crystal  symmetry  system  theory  remark  E_f [eV]
ScTi3  #194  V(Ti) (q = 0), in the titanium-rich limit, using a cell of 24 atoms  PET-MAD-S 1.6 (machine-learned potential)  -  1.64
LaPdCuZn  #160  V(Zn) (q = 0), 32-atom supercell, referenced to the pure elements  GGA-PBEsol  -  1.49
In2CrMnO6  #1  V(O) (q = 0) (site 2 of 6), 30-atom supercell, referenced to the pure elements  HSE  -  4.03
AgCuIn4  #66  Ag(Cu) (q = 0), 36-atom supercell, referenced to the pure elements  r²SCAN  -  -0.09
Ti5Ge3  Fmmm  neutral H interstitial, 32-atom cell, Ti-rich  MACE-MPA-0 (machine-learned potential)  -  -1.10
MgTiPt6  #123  V(Ti) (q = 0), 32-atom supercell, referenced to the pure elements  GGA-PBEsol  -  4.86
ordered Ga0.375Al0.625P0.25As0.75  #160  V(Ga) (q = 0) (site 1 of 3), 48-atom supercell, referenced to the pure elements  HSE  doubtful: it includes the strain energy of another functional's geometry  4.37
Nb2Ge  #140  V(Ge) (q = 0), in the niobium-rich limit, using a cell of 24 atoms  r²SCAN  -  1.54
Cd3B2O6  #2  V(B) (q = 0) (site 1 of 2), 44-atom supercell, referenced to the pure elements  r²SCAN  -  9.22
Zr5AlC2  P-6m2  neutral C vacancy, 32-atom cell, from the pure elements  GGA-PBEsol  -  2.76
cubic CuCr2O4  -  Cu(Cr) (q = 0), 28-atom supercell, referenced to the pure elements  r2SCAN+rVV10  doubtful  4.14
Sr10Si10O  #12  V(Si) (q = 0) (6-fold site), 42-atom supercell, referenced to the pure elements  HSE  doubtful: it includes the strain energy of another functional's geometry  1.56
NbWMo2  #123  Mo(Nb) (q = 0), 32-atom supercell, referenced to the pure elements  HSE  doubtful: it includes the strain energy of another functional's geometry  0.34
Ti3Ir2CuGaAl2  #38  Ti(Ir) (q = 0), 27-atom supercell, referenced to the pure elements  DFT-LDA  doubtful: it includes the strain energy of another functional's geometry  2.39
Rh3Pt5  C2  neutral Pt vacancy (next to 6 Pt and 6 Rh), 32-atom cell, Pt-rich  r²SCAN  -  1.09
Na3BrI2  #71  V(Na) (q = 0) (site 2 of 2), 30-atom supercell, referenced to the pure elements  r2SCAN+D3(BJ)  -  4.24
Ba2YAg3Bi4  #115  H(i) (q = 0), 30-atom supercell, referenced to the pure elements  GGA-PBEsol  -  -0.49
Fr2AsP2  #69  V(P) (q = 0), 30-atom supercell, referenced to the pure elements  r2SCAN+rVV10  doubtful: it includes the strain energy of another functional's geometry  1.70
TaNi7  P-6m2  neutral Ni vacancy (site 2 of 3), 24-atom cell, Ta-rich  PET-OMAD-S (machine-learned potential)  -  1.45
PdNi3N  C2/m  neutral Ni vacancy (site 2 of 3), 30-atom cell, from the pure elements  HSE  doubtful: it includes the strain energy of another functional's geometry  0.76
ordered TaW0.5Mo0.5P2  #187  V(P) (q = 0) (next to 3 Mo and 3 Ta), 32-atom supercell, referenced to the pure elements  GGA-PBEsol  -  3.86
Hf5ZrC3N3  P3m1  neutral C-on-N antisite (site 2 of 3), 36-atom cell, from the pure elements  GGA-PBEsol  -  1.58
Co7Cu  #225  V(Co) (q = 0) (next to 12 Co), in the copper-rich limit, using a cell of 32 atoms  PET-OMat-S (machine-learned potential)  -  2.01
ScGaAlN3  #36  Sc(i) (q = 0), 24-atom supercell, referenced to the pure elements  TPSS  doubtful: it includes the strain energy of another functional's geometry  4.47